| Crystal | System | Functional | Remark | Result |
|---|---|---|---|---|
| bond-breaking step that turns adsorbed CH3CHCH into adsorbed CH2CHCH plus hydrogen adatom on Al/Ir-terminated IrAl(110) | - | rev-vdW-DF2 | - | d(C–H) at the transition state for the bond being cleaved 1.48 angstrom; TS imaginary mode frequency with a frozen slab (absolute value) 776 1/cm; net Bader charge of the adsorbate at the transition state -0.45 e; ZPE correction to the forward barrier -0.13 eV |
| CH2C(CH2)O(a) → CH2C(CH)O(a) + H(a) on the Pt(111) facet | - | rev-vdW-DF2 | - | d(C–H) at the transition state for the bond being cleaved 1.55 angstrom; TS imaginary mode frequency with a frozen slab (absolute value) 758 1/cm; net Bader charge of the adsorbate at the transition state -0.07 e; ZPE correction to the forward barrier -0.16 eV |
| the reaction Ru(acac)3* → Ru(CH3C(O)CHC(CH2)O)(acac)2* + H* on Ru(0001) precovered with 0.6 acac per nm² | 1.59 nm² cell, acac: acetylacetonate | rev-vdW-DF2 | - | d(C–H) at the transition state for the bond being cleaved 1.42 angstrom; TS imaginary mode frequency with a frozen slab (absolute value) 741 1/cm; net Bader charge of the adsorbate at the transition state -1.14 e; ZPE correction to the forward barrier -0.13 eV |
| cleavage of hydrogen from surface-bound CH3CCH, with CH2CCH and H both staying adsorbed, on NiSi2(111) terminated by silicon | - | rev-vdW-DF2 | - | d(C–H) at the transition state for the bond being cleaved 1.68 angstrom; TS imaginary mode frequency with a frozen slab (absolute value) 924 1/cm; net Bader charge of the adsorbate at the transition state -1.81 e; ZPE correction to the forward barrier -0.16 eV |
| reaction tmm* → CH2C(CH)CH2* + H* on Si-terminated tetragonal MoSi2(112) | tmm: trimethylenemethane | rev-vdW-DF2 | - | d(C–H) at the transition state for the bond being cleaved 1.67 angstrom; TS imaginary mode frequency with a frozen slab (absolute value) 639 1/cm; net Bader charge of the adsorbate at the transition state -1.67 e; ZPE correction to the forward barrier -0.16 eV |
| the reaction CH3CHCH2* → CH3CHCH* + H* on Si-terminated MnP-type RhSi(011) (axes b < a < c) | - | rev-vdW-DF2 | - | d(C–H) at the transition state for the bond being cleaved 1.69 angstrom; TS imaginary mode frequency with a frozen slab (absolute value) 795 1/cm; net Bader charge of the adsorbate at the transition state -1.22 e; ZPE correction to the forward barrier -0.16 eV |
| reaction Mo(CH2CHCH2)Cp(CO)2* → Mo(cyclo[CCHCHCHCH])(CH2CHCH2)(CO)2* + H* on Mo(111) | - | rev-vdW-DF2 | - | d(C–H) at the transition state for the bond being cleaved 1.50 angstrom; TS imaginary mode frequency with a frozen slab (absolute value) 992 1/cm; net Bader charge of the adsorbate at the transition state -2.61 e; ZPE correction to the forward barrier -0.19 eV |
| the reaction CH3NC* + O* → CH2NC* + OH* on W(110) | - | rev-vdW-DF2 | - | d(C–H) at the transition state for the bond being cleaved 1.67 angstrom; dTS(H-O), forming bond 1.08 angstrom; TS imaginary mode frequency with a frozen slab (absolute value) 527 1/cm; net Bader charge of the adsorbate at the transition state -1.82 e; ZPE correction to the forward barrier -0.11 eV |
| CH3O(a) → HCHO(a) + H(a) on the Ni(111) facet | - | rev-vdW-DF2 | - | d(C–H) at the transition state for the bond being cleaved 1.52 angstrom; TS imaginary mode frequency with a frozen slab (absolute value) 913 1/cm; net Bader charge of the adsorbate at the transition state -0.51 e; ZPE correction to the forward barrier -0.18 eV |
| dissociation of adsorbed CH3NH into adsorbed CH2NH and H on Ni/Si-terminated NiSi(010) (b < a < c setting) | - | rev-vdW-DF2 | the barrier may be too low, as DFT didn't follow the whole path | d(C–H) at the transition state for the bond being cleaved 1.90 angstrom; TS imaginary mode frequency with a frozen slab (absolute value) 188 1/cm; net Bader charge of the adsorbate at the transition state -0.84 e; ZPE correction to the forward barrier -0.14 eV |
| reaction RhCp(CO)2* → Rh(cyclo[CCHCHCHCH])(CO)2* + H* on Rh(111) precovered with 5.1 H per nm² | surface cell area 1.57 nm² | rev-vdW-DF2 | - | d(C–H) at the transition state for the bond being cleaved 1.59 angstrom; TS imaginary mode frequency with a frozen slab (absolute value) 775 1/cm; net Bader charge of the adsorbate at the transition state -0.46 e; ZPE correction to the forward barrier -0.24 eV |
| CH3N(CH2)NH2(a) → CH2N(CH2)NH2(a) + H(a) on the Cu(111) facet | - | rev-vdW-DF2 | - | d(C–H) at the transition state for the bond being cleaved 1.79 angstrom; TS imaginary mode frequency with a frozen slab (absolute value) 681 1/cm; net Bader charge of the adsorbate at the transition state -0.04 e; ZPE correction to the forward barrier -0.22 eV |